Calculated properties

Within DD-PBE0 on HSE06 geometries, a scandium-on-hafnium substitution paired with a titanium-on-hafnium substitution in baddeleyite-type HfO2 (charge 0, spin 1/2, about C1 symmetry, nucleus: Hf with 7 O at 2.05 to 2.23 Å, 2.23 Å from the atom with the most spin) (remark: a lower, rearranged state exists) is found to have a net spin on the atom (in its Voronoi cell) of -0.012 electrons.
Within r²SCAN on HSE06 geometries, a titanium-on-hafnium substitution paired with the hydrogen interstitial in HfZrO4 (space group Pc) (polar orthorhombic phase, Hf and Zr in alternate (001) planes, charge -2, spin 1/2, about C1 symmetry, nucleus: Hf with 1 H at 1.98 Å and 7 O at 2.06 to 2.49 Å, 3.61 Å from the atom with the most spin) is found to have a net spin on the atom (in its Voronoi cell) of 0.002 electrons.
A magnesium-on-silicon substitution paired with an oxygen-on-carbon substitution in 4H-SiC (space group P63mc) (4H polytype, charge -1, spin 1/2, on the hexagonal site of C and the quasi-cubic site of Si, about Cs symmetry, nucleus: Si with 4 C at 1.89 to 1.90 Å, 2.7 Å from the atom with the most spin) was studied in DD-PBE0 on HSE06 geometries, where its net spin on the atom (in its Voronoi cell) equals 0.059 electrons.
A ruthenium-on-zirconium substitution in monoclinic ZrO2 (space group P21/c) (charge -1, spin 1/2, about C1 symmetry, nucleus: Zr with 7 O at 2.05 to 2.29 Å, 3.33 Å from the atom with the most spin) was studied in HSE06, where its net spin on the atom (in its Voronoi cell) equals 0.001 electrons, its net s spin on the atom (in its PAW sphere) equals 0.001 electrons and its net d spin on the atom (in its PAW sphere) equals 0.001 electrons.
Within r²SCAN on HSE06 geometries, Se on Si's site next to Zn on Si's site in diamond cubic Si (space group Fd-3m) (charge +1, spin 1/2, about Cs symmetry, nucleus: Si with 4 Si at 2.35 to 2.36 Å, 3.8 Å from the atom with the most spin, mean of 2 alike, the lower in isotropic coupling's size of 2 such) (remark: probably depends on the cell's size) is found to have a net spin on the atom (in its Voronoi cell) of 0.014 electrons.